Computed values

NbVGa₂ (No. 123) by r2SCAN meta-GGA -> heat of formation -0.3 eV per atom
Y₃Ir₃Al (No. 63) by r2SCAN meta-GGA -> bandwidth of hyperbolic dispersion 0.00 eV, ⟨ε_2^inter⟩ (800–2500 nm) 38
ScRh₆Sb₄ (No. 187) by r2SCAN meta-GGA -> average Bader volume of Sc 12.6 Å³, average Bader volume of Rh 18.0 Å³, average Bader volume of Sb 18.7 Å³
MnVO₄ (No. 7) by r2SCAN+U -> magnetic moment at the Mn site 3.31 μ_B, magnetic moment at the V site 0.18 μ_B
Fe₅Pd₆Cu (No. 71) by r2SCAN meta-GGA -> average Bader charge of Fe 0.62 e, average Bader charge of Pd -0.54 e, average Bader charge of Cu 0.12 e
BiCu₂AlS₄ (No. 121) by r2SCAN meta-GGA -> shear modulus G 8.4 GPa, Young's modulus E 24.2 GPa, transverse contraction ratio 0.44, density 4.85 g/cm³, bulk modulus B 72.2 GPa, universal elastic anisotropy (A_U) 1.7
Hf₄NbSn₃ (No. 140) by r2SCAN meta-GGA -> interband contribution to ε_2 at 0.5 eV 51, interband contribution to ε_2 at 0.75 eV 41, interband contribution to ε_2 at 1 eV 28, interband contribution to ε_2 at 1.25 eV 23, interband contribution to ε_2 at 1.5 eV 19, interband contribution to ε_2 at 2 eV 15
Hg₂SiTe₄ (No. 121) by r2SCAN shifted to the HSE06 gap + spin-orbit coupling -> computed optical absorption onset relative to E_g 0.14 eV, direct absorption edge (α = 10 μm⁻¹) 2.10 eV, direct absorption coefficient at 589 nm 10 per μm, theoretical maximum power conversion efficiency of a 0.5 μm thick solar cell from direct absorption 29.5 %
Ca₂MgAu₄Zn₃ (No. 115) by r2SCAN meta-GGA -> reflectance at 450 nm 73 %, reflectance at 550 nm 76 %, reflectance at 633 nm 78 %, reflectance at 650 nm 80 %
Mn₃Fe₅ (No. 65) by r2SCAN meta-GGA -> resistivity–mean free path product along the worst axis 17.6 ×10⁻¹⁶ Ω m², current spin polarization -10 %
Ba₂MgSb₂ (No. 72) by r2SCAN+rVV10 -> B/G 2.02, longitudinal speed of sound 3.46 km s⁻¹, transverse speed of sound 1.89 km s⁻¹, Debye velocity 2.11 km s⁻¹, Θ_D 188 K, κ_ph,min 0.36 W/mK
Rb₃Ac(BO₃)₂ (No. 164) by r2SCAN meta-GGA -> heat of formation -2.6 eV per atom